Computed values

| Compound | Symmetry | Case | Theory | Remark | Result |
|---|---|---|---|---|---|
| ordered W0.6Mo0.4 | Fmmm, #69 | Nb substitutional on W (Nb_{W}) (next to 2 Mo and 6 W), dopant: Nb, 8.33% | DFT (LDA) | - | density of states within about 0.4 eV of the Fermi level 0.568 states/eV per atom |
| S2 Se2 Sn1 Ti1 | - | Bi substitutional on Sn (Bi_{Sn}) in a sheet, dopant: Bi, 16.7% | DFT (PBEsol) | - | density of states within about 0.4 eV of the Fermi level 0.237 states/eV per atom |
| ZrAl3 | C2/m | W substituting for Zr, 1 in 8 | AM05 | - | density of states within about 0.4 eV of the Fermi level 0.310 states/eV per atom |
| S5 Se3 | I4/mmm, #139 | - | DFT (PBE) | - | density of states within about 0.4 eV of the Fermi level 0.526 states/eV per atom |
| B4 Co4 Sc1 Y1 | P4/mmm, #123 | Hf substitutional on Y (Hf_{Y}), 1 out of 4 | r2SCAN+SOC | - | density of states within about 0.4 eV of the Fermi level 0.425 states/eV per atom |
| Ni2 S2 Tl1 | I4/mmm, #139 | Cl substitutional on S (Cl_{S}), 1 out of 10 | DFT (PBE) | - | density of states within about 0.4 eV of the Fermi level 0.668 states/eV per atom |
| AlB2-type ZrB2 | P6/mmm, #191 | neutral B vacancy (V_{B}), 24 atoms/cell | DFT (PBE) | - | density of states within about 0.4 eV of the Fermi level 0.266 states/eV per atom |
| Al12 Mo2 Nb1 Ta1 | Pmmm, #47 | neutral Al vacancy (V_{Al}) (site 2 of 6), 32 atoms/cell | DFT (r2SCAN) | - | density of states within about 0.4 eV of the Fermi level 0.275 states/eV per atom |
| CsAgF3 perovskite | I4/mcm, #140 | Cl substitutional on F (Cl_{F}) (6-fold site), dopant: Cl, 4.17% | PBE+D3 | - | density of states within about 0.4 eV of the Fermi level 0.249 states/eV per atom |
| Ti | Fm-3m | Hf substituting for Ti, 1 in 27 | DFT (PBE) | - | density of states within about 0.4 eV of the Fermi level 1.613 states/eV per atom |
| Hf1 Mo1 N2 | P-6, #174 | Zr substitutional on Hf (Zr_{Hf}) (3-fold site), dopant: Zr, 11.1% | DFT (r2SCAN) | - | density of states within about 0.4 eV of the Fermi level 0.187 states/eV per atom |
| C1 Si3 | P-4m2, #115 | Sb substitutional on Si (Sb_{Si}) (next to 4 Si), dopant: Sb, 8.33% | DFT (PBE) | - | density of states within about 0.4 eV of the Fermi level 0.156 states/eV per atom |
| Hf4 S2 Se3 Te3 | P3m1, #156 | neutral Te vacancy (V_{Te}) (site 2 of 3), 36 atoms/cell | PBE+D3(BJ) | - | density of states within about 0.4 eV of the Fermi level 0.308 states/eV per atom |
| LiPdGa2 | Fm-3m | Au substituting for Pd, 1 in 8 | DFT (PBEsol) | doubtful: the k-mesh, or the interpolation on it, may be too coarse | density of states within about 0.4 eV of the Fermi level 0.234 states/eV per atom |
| Ge1 Pd1 Pt1 Si1 | Pm, #6 | - | AM05 | - | density of states within about 0.4 eV of the Fermi level 0.287 states/eV per atom |
| L12 Ni3Pt | - | - | DFT (PBE) | - | density of states within about 0.4 eV of the Fermi level 1.513 states/eV per atom; spin polarisation near the Fermi level -55.81 %; largest spin moment on one atom 0.719 μB |